Calculated properties

DFT (LDA) predicts that Co2SSe in P3m1 has a cell volume per atom of 15.6 A^3/atom. DFT-PBE gives W$_2$MoSi$_6$ in No. 21 (+1.5% [100] uniaxial strain) a cell volume per atom of 13.7 A^3/atom.